Calculated properties

Task: estimate the LDA result for monoclinic ordered Ga<sub>2</sub>S<sub>1.5</sub>Te<sub>1.5</sub> (C2/m, no. 12) (remark: doubtful: it includes the strain energy of another functional's geometry).
Answer: formation energy -0.37 eV/atom

Task: estimate the PBEsol result for Cs3TlCl6 (Fm-3m).
Answer: formation energy -1.54 eV/atom

Q: What does MACE-MPA-0 (machine-learned potential) give for rhombohedral ZnCdSi<sub>2</sub>O<sub>6</sub> (R3, no. 146)?
A: The formation energy is -2.19 eV/atom.

Q: What does PBEsol give for tetragonal V<sub>2</sub>InLaO<sub>8</sub> (I-4m2, no. 119)?
A: The formation energy is -2.54 eV/atom.

Q: What does PBE+U give for tetragonal Zn<sub>2</sub>Fe<sub>4</sub>Cs<sub>2</sub>O<sub>7</sub> (P4<sub>2</sub>/mnm, no. 136)?
A: The formation energy is -1.50 eV/atom.

Q: What does PET-OMAD-S (machine-learned potential) give for hexagonal AgY<sub>6</sub>Ca (P-6m2, no. 187)?
A: The formation energy is 0.09 eV/atom.

Task: estimate the PBE+D3(BJ) result for trigonal ReTaS<sub>2</sub>Se<sub>2</sub> (P3m1, no. 156).
Answer: formation energy -0.63 eV/atom

Q: What does SevenNet-0 (machine-learned potential) give for trigonal Zn<sub>6</sub>SeS<sub>2</sub>Te<sub>3</sub> (P31m, no. 157)?
A: The formation energy is -0.58 eV/atom.

Q: What does PBEsol+D3(BJ)-ATM give for In2GaAlSe6 (P-6m2)?
A: The formation energy is -0.44 eV/atom.

Task: estimate the vdW-DF-C09 result for triclinic V<sub>4</sub>AgLuO<sub>12</sub> (P-1, no. 2) (remark: doubtful: it includes the strain energy of another functional's geometry).
Answer: formation energy -2.62 eV/atom

Task: estimate the PBE result for monoclinic AlGa<sub>2</sub>BAs<sub>4</sub> (Pm, no. 6).
Answer: formation energy -0.17 eV/atom

Q: What does LDA give for Ge4NF4Cl (Cm) (remark: doubtful: it relaxed to a cell whose proportions differ from the given one's by over 8%)?
A: The formation energy is -1.55 eV/atom.